Simulation summary

1. InGeTe3 (R-3), -1.5% biaxial strain in the (0001) plane: HSE06+D3 strain perpendicular to the (0001) plane 0.902 %
2. BaCu4P2 (R-3m), -2% biaxial strain in the (0001) plane: DFT (r2SCAN) strain perpendicular to the (0001) plane 1.408 %
3. ZnMgSrF6 (P312), -0.5% biaxial strain in the (0001) plane: hybrid DFT (HSE06) strain perpendicular to the (0001) plane 0.622 %
4. Mo3NbHf2 (R-3m), +1% biaxial strain in the (0001) plane: DFT (r2SCAN) strain perpendicular to the (0001) plane -0.913 %
5. CuSrO6I (P-31c), -2% biaxial strain in the (0001) plane: DFT (r2SCAN) strain perpendicular to the (0001) plane 1.934 %
6. Co6USc3Ge2 (P3m1), +1% biaxial strain in the (0001) plane: DFT (r2SCAN) strain perpendicular to the (0001) plane -0.760 %
7. MgGaInO4 (R3m), -1.6% biaxial strain in the (0001) plane: DFT (r2SCAN) strain perpendicular to the (0001) plane 1.500 %
8. AgCO3 (R-3c), +2% biaxial strain in the (0001) plane: DFT (r2SCAN) strain perpendicular to the (0001) plane -3.094 %
9. VHfS3Te (P3m1), +1.5% biaxial strain in the (0001) plane: r2SCAN+rVV10 strain perpendicular to the (0001) plane -0.966 %
10. Sn2TaSSe5 (P3m1), -2.25% biaxial strain in the (0001) plane: r2SCAN+D3(BJ) strain perpendicular to the (0001) plane 1.432 %
11. ZnTi2N MAX phase, +1% biaxial strain in the (0001) plane: DFT (r2SCAN) strain perpendicular to the (0001) plane -0.553 %
12. Mg6Rh2Pt (P-3m1), +2% biaxial strain in the (0001) plane: DFT (r2SCAN) strain perpendicular to the (0001) plane -1.048 %
13. MoTiS2Te2 (P-6m2), +2.25% biaxial strain in the (0001) plane: rev-vdW-DF2 strain perpendicular to the (0001) plane -1.414 %
14. Al3CoW2 (R-3m), -3% biaxial strain in the (0001) plane: DFT (r2SCAN) strain perpendicular to the (0001) plane 1.569 %
15. HfTe2 (P6_3mc), -0.8% biaxial strain in the (0001) plane: r2SCAN+D3(BJ) strain perpendicular to the (0001) plane 0.428 %
16. W2ZnY2Pb2O12 (R-3), +1% biaxial strain in the (0001) plane: DFT (r2SCAN) strain perpendicular to the (0001) plane -0.883 %
17. U2NiZnSn2 (P-6m2), +2% biaxial strain in the (0001) plane: DFT (PBEsol) strain perpendicular to the (0001) plane -2.458 %
18. YScCu2O4 (P-3m1), -1.2% biaxial strain in the (0001) plane: DFT (r2SCAN) strain perpendicular to the (0001) plane 0.719 %
19. MnFe2Co4Pt2 (P3m1), -1% biaxial strain in the (0001) plane: DFT (PBEsol) strain perpendicular to the (0001) plane 0.860 %
20. Pt3V2S4Se6 (P3m1), -1.5% biaxial strain in the (0001) plane: r2SCAN+D3(BJ) strain perpendicular to the (0001) plane 2.798 %
21. GaBPAs (R3m), -1.2% biaxial strain in the (0001) plane: hybrid DFT (HSE06) strain perpendicular to the (0001) plane 0.383 %
22. ordered Cd0.6Mg0.4Te (R3m), +0.8% biaxial strain in the (0001) plane: DFT (r2SCAN) strain perpendicular to the (0001) plane -0.634 %
23. epsilon-TiO, +1.5% biaxial strain in the (0001) plane: DFT (r2SCAN) strain perpendicular to the (0001) plane -0.953 %
24. HgAsSb (P3m1), +2% biaxial strain in the (0001) plane: DFT (r2SCAN) strain perpendicular to the (0001) plane -3.810 %
25. K2ScInO4 (P-6m2), +2% biaxial strain in the (0001) plane: hybrid DFT (HSE06) strain perpendicular to the (0001) plane -0.859 %
26. ordered AsGaS1.5Te1.5 (R3m), +1% biaxial strain in the (0001) plane: r2SCAN+rVV10 strain perpendicular to the (0001) plane -1.059 %
27. Sn4HfS4Se6 (P3m1), -1% biaxial strain in the (0001) plane: r2SCAN+D3(BJ) strain perpendicular to the (0001) plane 0.707 %
28. Ru2IrO6 (P-3m1), +0.8% biaxial strain in the (0001) plane: DFT (r2SCAN) strain perpendicular to the (0001) plane -0.723 %
29. MgPbSSe (P-6m2), +1.6% biaxial strain in the (0001) plane: DFT (PBEsol) strain perpendicular to the (0001) plane -0.951 %
30. InScZnO4 (R3m), +1% biaxial strain in the (0001) plane: DFT (r2SCAN) strain perpendicular to the (0001) plane -0.861 %
31. WN (P6_3mc), +1.6% biaxial strain in the (0001) plane: DFT (r2SCAN) strain perpendicular to the (0001) plane -1.074 %
32. Eu2H3Cl (P-3m1), +0.8% biaxial strain in the (0001) plane: DFT (PBEsol) strain perpendicular to the (0001) plane -0.539 %